DFT results

formula	case	theory	remark	net Pt growth per cycle (100 °C) [atoms/nm²]	net Si growth per cycle (100 °C) [atoms/nm²]
thermal ALD of PtSi on Si-terminated PtSi(011) (b < a < c setting) using PtF$_{6}$ followed by SiH$_{2}$I$_{2}$	doses: 10 Pa for 2 s then 100 Pa for 10 s, with 5 s purges	a mean-field microkinetic model on RPBE//rev-vdW-DF2 (worse than guessing on published processes)	this model missed its lab check; saturation is unsure, as dense layers rebuild the surface; no growth of PtSi, with solid PtF4 favoured; that may be false, as this functional puts deposition too far uphill	0.00	0.00